Calculated properties

At the PBEsol level, silver hexathiohypodiphosphate [Imm2] (on the lattice of Ag2AsS3) shows a DOS near E_F (about ±0.2 eV) of 0.506 states/eV per atom.
According to SevenNet-0 (machine-learned potential), Sn2NaAgF6 [R3] has an elastic tensor component C44 of 6.15 GPa, an isotropic Poisson ratio (VRH) of 0.394, a longitudinal acoustic velocity (polycrystalline average) of 2.264 km s⁻¹, a transverse wave speed c_T in a polycrystalline solid of 0.946 km s⁻¹ and a Debye temperature from elastic constants of 125.3 K.
According to evGW0@r2SCAN, Al4GaNPAs3 [Cm] has a computed VBM–CBM gap of 1.55 eV.
According to r2SCAN, AgPdYMg [F-43m] has a DOS near E_F (about ±0.2 eV) of 0.617 states/eV per atom, an average v_F of 6.352 10⁵ m/s, an isotropically averaged Drude plasma energy of 6.149 eV and a ⟨ρλ⟩ (orientational average) of 9.239 10⁻¹⁶ Ω m².
At the MS1 level, MgLiAs [F-43m] shows a mean atomic volume of 19.6 Å3/atom.
According to PBEsol, Zr3CdN [Pmmm] has a longitudinal acoustic velocity (polycrystalline average) of 5.027 km s⁻¹, a transverse wave speed c_T in a polycrystalline solid of 2.570 km s⁻¹ and a Debye temperature from elastic constants of 326.7 K.
At the OFR2 level, InGa2AlP4 [C2/m] shows a DOS near E_F (about ±0.2 eV) of 0.330 states/eV per atom.
According to r2SCAN, PbCdSn2Se4 [C2/m] (+1.5% biaxial strain in the (010) plane) has a strain energy per atom of 3.033 meV atom⁻¹ and a direction-averaged in-plane stress σ_ip (positive for tension) of 1.157 GPa.
At the MACE-MPA-0 (machine-learned potential) level, HfNb3CN3 [P4mm] shows a lowest zone-center optical phonon frequency (negative if imaginary) of 61.99 1/cm.
According to r2SCAN, MgSe2 [Pnnm] has a Voigt–Reuss–Hill shear modulus of 28.07 GPa, a modulus of elasticity (Hill average) of 71.84 GPa, an isotropic Poisson ratio (VRH) of 0.280, a longitudinal acoustic velocity (polycrystalline average) of 4.586 km s⁻¹ and a transverse wave speed c_T in a polycrystalline solid of 2.537 km s⁻¹.
According to PBEsol, TiNbTaN3 [Amm2] has a DOS near E_F (about ±0.2 eV) of 0.484 states/eV per atom, a Voigt–Reuss–Hill shear modulus of 210.9 GPa, a modulus of elasticity (Hill average) of 518.2 GPa, an isotropically averaged Drude plasma energy of 3.256 eV, a ⟨ρλ⟩ (orientational average) of 14.96 10⁻¹⁶ Ω m² and an isotropic Poisson ratio (VRH) of 0.229.
At the PET-OMat-S (machine-learned potential) level, NbTaHf2C4 [P2/m] shows a mean atomic volume of 11.9 Å3/atom.
At the SevenNet-l3i5 (machine-learned potential) level, AgMgNaF6 [P312] shows a formation energy per atom of -2.27 eV/atom.
At the r2SCAN level, Zn4BeSeTe4 [Imm2] (+1.5% biaxial strain in the (100) plane) shows a lowest zone-center optical phonon frequency (negative if imaginary) of 46.09 1/cm, an orientationally averaged electronic relative permittivity ε_r,∞ of 7.415 and an orientationally averaged refractive index in the long-wavelength limit of 2.723.
According to r2SCAN, Be4KAs3 [P4/mmm] has a directionally averaged hole effective mass (harmonic mean) of 0.285 mₑ.
At the HSE06 level, In3B2As5 [I-4m2] (remark: doubtful) shows a computed E_g (direct) of 0.399 eV.